Simulation summary

compound; method; remark; result
reaction of Ru(OH)* with H* forming Ru* and H2O* on Ru(0001); harmonic transition-state theory on r2SCAN+rVV10//rev-vdW-DF2; "the same calculation in rev-vdW-DF2 missed its lab check on barriers; the saddle is only one stage's, and another may be higher; DFT didn't follow the whole path"; "log10 of the forward rate constant in s⁻¹ (200 °C, per site at unit coverages) -5.1; log10 of the forward rate constant in s⁻¹ (300 °C, per site at unit coverages) -1.9; log10 of the forward rate constant in s⁻¹ (400 °C, per site at unit coverages) 0.4; log10 of the backward rate constant in s⁻¹ (300 °C, per site at unit coverages) 7.0"
Al(CH3)2Cl* → Al(CH3)Cl* + CH3* on Al-terminated Al3Ta(110); harmonic transition-state theory on RPBE//rev-vdW-DF2; the saddle has no imaginary mode on a rigid slab; "log10 of the forward rate constant in s⁻¹ (200 °C) 9.2; log10 of the forward rate constant in s⁻¹ (300 °C) 9.9; log10 of the forward rate constant in s⁻¹ (400 °C) 10.4; log10 of the backward rate constant in s⁻¹ (300 °C, per site at unit coverages) 9.2; log10 of the reaction probability per collision from the gas (300 °C) -3.1"
elementary step Ir(CH2CHCH2)* + * → Ir* + CH2CHCH2* on Ir(211); harmonic transition-state theory on optB88-vdW//rev-vdW-DF2; the same calculation in rev-vdW-DF2 missed its lab check on barriers; "log10 of the forward rate constant in s⁻¹ (200 °C) 1.8; log10 of the forward rate constant in s⁻¹ (300 °C) 3.7; log10 of the forward rate constant in s⁻¹ (400 °C) 5.0; log10 of the backward rate constant in s⁻¹ (300 °C, per site at unit coverages) 1.8"
reaction HI* + O* → OH* + I* on Rh(111); harmonic transition-state theory on rev-vdW-DF2; "this method missed its lab check on barriers; a lower minimum lies just before the saddle"; "log10 of the forward rate constant in s⁻¹ (200 °C, per site at unit coverages) 13.0; log10 of the forward rate constant in s⁻¹ (300 °C, per site at unit coverages) 12.8; log10 of the forward rate constant in s⁻¹ (400 °C, per site at unit coverages) 12.7"
O–P bond cleavage in adsorbed PO on Mo(321), leaving O* and P*; harmonic transition-state theory on r2SCAN+rVV10//rev-vdW-DF2; the same calculation in rev-vdW-DF2 missed its lab check on barriers; "log10 of the forward rate constant in s⁻¹ (200 °C) 12.5; log10 of the forward rate constant in s⁻¹ (300 °C) 12.6; log10 of the forward rate constant in s⁻¹ (400 °C) 12.6; log10 of the backward rate constant in s⁻¹ (300 °C, per site at unit coverages) -1.1"